First-principles data

Within r2SCAN+rVV10, the etch step (*Si)(*SiH)2Si(OH) + H2O2(g) → (*SiH)2Si(OH)2 + *Si(OH) (H2O2 breaking the Si-Si back bond) on Si(110), with one H on each top Si atom (1.25 nm² cell) (remark: its k-points omit Γ, so the gap may be too wide) is found to have an E_HOMO − E_vac of the slab before reaction of -5.38 eV, a position of the slab's lowest empty level prior to reaction, with the vacuum level set to zero of -3.31 eV, an E_HOMO of the reacted slab (E_vac = 0, any gas product removed) of -5.16 eV and a lowest unoccupied eigenvalue of the reacted slab, referenced to the vacuum level, with no gas-phase products present of -3.07 eV.

The etch step (*O)3TiF + HF(g) + H2O(g) → (*O)2TiF2···*OH + H2O(g) (HF adding across the Ti-O back bond, with H2O as the proton's relay; Ti in place of the reacting Si atom) on α-cristobalite SiO2 cut along the (101) plane and hydroxylated to 4.9 Q³ Si–OH groups per nm² (in-plane cell area of 1.63 nm²) was studied in r2SCAN+rVV10, where its E_HOMO − E_vac of the slab before reaction equals -8.26 eV, its position of the slab's lowest empty level prior to reaction, with the vacuum level set to zero equals -3.30 eV and its outward dipole moment of the cell at the TS relative to the unreacted surface equals 0.04 e Å.